Simulation summary

1. polar orthorhombic (Pca21) ZrO2 with Sc on 6.25% of the cation sites and compensating vacancies on 1.56% of the O sites, (111) film at +3% biaxial strain, one quasi-random Zr30Sc2O63 cell, uniform polarization reversal through the tetragonal structure: DFT (PBEsol) (remark: not checked against measurements; the polar phase is strongly distorted; the tetragonal structure is distorted) energy of the reversed state relative to the start, with the dopants left in place 10.0 meV per formula unit, spontaneous polarization (half the charge switched along c) 38.8 μC/cm²
2. amorphous In-Ga-Zn-O (In:Ga:Zn = 1:1:2), In atom (bonded to 6 O at 2.07 to 2.33 Å), non-defective cell, melt-quench realization 1: r2SCAN with semicore states (remark: such values missed their lab check, which had only other elements; a learned potential made the glass) quadrupole coupling C_Q of ¹¹⁵In 205 MHz
3. interstitial H atom in the vicinity of the a-HfO2/a-InGa3Zn2O8 interface, d = 3.8 Å from interface 2 into a-HfO2, bonding: 1 O (q = +1), 3 Hf (q = -1): r2SCAN meta-GGA (remark: one site in one model; one charge is only metastable; the same calculation in HSE06 missed its lab check) transition level above valence band of amorphous InGa3Zn2O8 (+1/0) 4.40 eV
4. amorphous Ta2O5 with 4.7 OH/nm², reaction O-[C5H13O2Si]* + Ru(EtCp)2 → O-Ru(EtCp)* + [C5H13O2Si]EtCp (Ru(EtCp)2 = bis(ethylcyclopentadienyl)ruthenium) at a full inhibitor layer of trimethoxy(propyl)silane (bound by Si(nPr)(OMe)3 + H* → SiC5H13O2* + CH4O; 1.6 per nm²), 1.27 nm² supercell: rev-vdW-DF2//r2SCAN+rVV10 (remark: not checked against measurements; one patch of a glass that a learned potential made; the slab has a lower form) reaction energy (from the separated reactants to the separated products) 4.05 eV